{"compound": "intermetallic Y₄CdAuZn₂", "space_group": "Pmm2", "system": "superlattice, 1/1 stacking", "method": "r²SCAN", "heat of formation [eV per atom]": -0.5}
{"compound": "intermetallic Sc₂Ru₃Co", "space_group": "R3̄m", "method": "DFT-LDA", "remark": "doubtful: it includes the strain energy of another functional's geometry", "heat of formation [eV per atom]": -0.3}
{"compound": "AsCr₄P", "space_group": "P4/nmm", "system": "superlattice, 2/2 stacking", "method": "HSE", "remark": "not the ground state; doubtful: it includes the strain energy of another functional's geometry", "heat of formation [eV per atom]": 0.1}
{"compound": "intermetallic Ag₃Sn", "space_group": "Imm2", "method": "r²SCAN", "heat of formation [eV per atom]": 0.1, "experimental value": "Ag3Sn (Pmmn): formation enthalpy = -16.8 kJ/mol (298 K)"}
{"compound": "intermetallic V₄W₂MnFe", "space_group": "Pmm2", "method": "GGA-PBEsol", "heat of formation [eV per atom]": -0.1}
{"compound": "BaPtRuGe2", "space_group": "I-4m2", "method": "r²SCAN", "heat of formation [eV per atom]": -0.7}
{"compound": "Pd₆SSe", "space_group": "Amm2", "system": "superlattice, 1/1 stacking", "method": "HSE", "heat of formation [eV per atom]": -0.4}
{"compound": "Cs₂NiPdSe₄Tl₂", "space_group": "Pmm2", "system": "superlattice, 1/1 stacking", "method": "GGA-PBEsol", "heat of formation [eV per atom]": -0.6}
{"compound": "sodium calcium chloride NaCaCl₃", "space_group": "R3c", "method": "HSE", "heat of formation [eV per atom]": -2.3}
{"compound": "Ag₂AsS₄Sn", "space_group": "P1", "method": "MS1", "remark": "doubtful: it includes the strain energy of another functional's geometry", "heat of formation [eV per atom]": -0.1}
{"compound": "platinum zinc oxide PtZnO₂", "space_group": "R3̄m", "method": "r²SCAN", "heat of formation [eV per atom]": -0.9}
{"compound": "Ag₂Cd₂LaP₄Sc", "space_group": "P3m1", "system": "superlattice, 2/2 stacking", "method": "BEEF-vdW", "heat of formation [eV per atom]": -0.6}
{"compound": "intermetallic CoCu₃", "space_group": "I4/mmm", "method": "HSE", "heat of formation [eV per atom]": 0.0}
{"compound": "magnesium lead tin selenide MgPb₂SnSe₄", "space_group": "C2/m", "method": "r²SCAN", "heat of formation [eV per atom]": -0.8}
{"compound": "ZrTiNi2Pd2", "space_group": "Cmm2", "system": "2 + 2 superlattice", "method": "GGA-PBEsol", "heat of formation [eV per atom]": -0.5}
{"compound": "intermetallic V₆PdPt", "space_group": "Pm3̄", "system": "superlattice, 1/1 stacking", "method": "GGA-PBEsol", "heat of formation [eV per atom]": -0.3}
{"compound": "BaSrNi2S6", "space_group": "P-3m1", "system": "2 + 2 superlattice", "method": "PET-OMat-S (machine-learned potential)", "heat of formation [eV per atom]": -0.9}
{"compound": "intermetallic Pd₄Ag₂ZnHg", "space_group": "Pmma", "system": "superlattice, 2/2 stacking", "method": "MACE-MPA-0 (machine-learned potential)", "heat of formation [eV per atom]": -0.2}
{"compound": "Ge₄HfTa₄TiZr₂", "space_group": "P4mm", "system": "superlattice, 1/1 stacking", "method": "GGA-PBEsol", "heat of formation [eV per atom]": -0.6}
{"compound": "manganese cobalt tin silicide Mn₄Co₂SnSi", "space_group": "P4̄m2", "system": "superlattice, 1/1 stacking", "method": "MACE-MPA-0 (machine-learned potential)", "heat of formation [eV per atom]": -0.1}
{"compound": "intermetallic PtRhCo₈", "space_group": "P2₁/m", "system": "superlattice, 2/2 stacking", "method": "GGA-PBEsol", "heat of formation [eV per atom]": 0.0}
{"compound": "Sc4Mn4Si3Ge", "space_group": "Pm", "method": "PET-OMat-S (machine-learned potential)", "heat of formation [eV per atom]": -0.6}
{"compound": "intermetallic MoRh", "space_group": "P4/mmm", "method": "GGA-PBEsol", "heat of formation [eV per atom]": -0.2}
{"compound": "intermetallic LaYIr₂Zn", "space_group": "Pmmm", "system": "superlattice, 1/1 stacking", "method": "DFT-LDA", "remark": "doubtful: it includes the strain energy of another functional's geometry", "heat of formation [eV per atom]": -0.7}